Simulation summary

## LiZrRuAs (space group F-43m)
LDA results
E_f: -0.7 eV/atom

## SrSbAsO₆ (space group #149)
rev-vdW-DF2 results
remark: doubtful: it includes the strain energy of another functional's geometry
E_f: -2.0 eV/atom

## stannic selenide (SnSe₂) (space group #122)
r2SCAN+rVV10 results
E_f: -0.4 eV/atom
measured: SnSe2 (P-3m1): formation enthalpy = -124.7 kJ/mol, or -0.4308 eV/atom (298 K)

## BeCd₃Te₄ (space group #121)
PET-OMat-S (machine-learned potential) results
E_f: -0.4 eV/atom

## CaRh₃InGe (space group #187)
PBEsol results
E_f: -0.5 eV/atom

## GaP (space group P42/mnm)
PBEsol results
E_f: -0.3 eV/atom
measured: GaP (sphalerite, F-43m): formation enthalpy = -24.9 kcal/mol (298 K, from cell with black phosphorus, emf)

## Zr₃Ti₃MgSe₂ (space group #189)
rev-vdW-DF2 results
E_f: -0.5 eV/atom

## ordered Ti₂BiSb₂.₅As₀.₅ (space group #38)
PBEsol results
E_f: -0.4 eV/atom

## D019 MoIr₃
PBEsol results
E_f: -0.4 eV/atom

## LaZnAl (space group #44)
r2SCAN results
E_f: -0.5 eV/atom

## Nb₄AuZnC₂ (space group #187)
LDA results
remark: doubtful: it includes the strain energy of another functional's geometry
E_f: -0.4 eV/atom

## ordered Zr₀.₅Ti₀.₂₅Hf₀.₂₅O₂ (space group #21)
optB86b-vdW results
remark: doubtful: it includes the strain energy of another functional's geometry
E_f: -3.6 eV/atom

## Pb4CdSnSe6 (space group P-3m1)
LAK results
remark: doubtful: it includes the strain energy of another functional's geometry
E_f: -0.6 eV/atom

## Zn2Y2Cu2As3P (space group Cm)
PBEsol results
E_f: -0.7 eV/atom

## TaNb₂N (space group #12)
r2SCAN results
E_f: -0.7 eV/atom

## BeZnSnPbAs₄ (space group #82)
MACE-MPA-0 (machine-learned potential) results
E_f: -0.1 eV/atom

## ZrIrAuZn (space group #119)
r2SCAN+D3(BJ) results
E_f: -0.6 eV/atom

## SiGe₂S₆ (space group #43)
SevenNet-0 (machine-learned potential) results
remark: doubtful: it relaxed to a cell whose proportions differ from the given one's by over 8%
E_f: -0.5 eV/atom

## Ti₆GaAs₂ (space group #189)
r2SCAN+SOC results
E_f: -0.8 eV/atom

## Cu₃C (space group #167)
PBEsol results
E_f: 0.6 eV/atom

## SrMgIn4Pd2 (space group Immm)
SevenNet-0 (machine-learned potential) results
E_f: -0.5 eV/atom

## FrInTe₂ (space group #194)
SCAN results
E_f: -0.7 eV/atom

## Al2PSb (space group I-42d)
PBEsol results
E_f: -0.3 eV/atom

## CaAgAl₄ (space group #216)
HSE06 results
remark: doubtful: it includes the strain energy of another functional's geometry
E_f: 0.0 eV/atom

## Ta₂GaB (space group #194)
PET-OMat-S (machine-learned potential) results
E_f: -0.5 eV/atom

## BaTiAs2 (space group P63/mmc)
r2SCAN+SOC results
E_f: -1.1 eV/atom

## CaSr₂Sb₂ (space group #164)
vdW-DF3-opt1 results
E_f: -1.0 eV/atom

## CuZnHgBO₄ (space group #82)
PBEsol results
E_f: -1.2 eV/atom

## CuInAl₄O₈ (space group #216)
PBEsol results
E_f: -2.5 eV/atom

## AgRhCu₃ (space group #10)
HSE06 results
E_f: 0.2 eV/atom

## half-Heusler YPdSb (space group #216)
RPA@r2SCAN results
E_f: -1.3 eV/atom

## MgSn₂O₅ (space group #63)
rSCAN results
remark: doubtful: it includes the strain energy of another functional's geometry
E_f: -2.1 eV/atom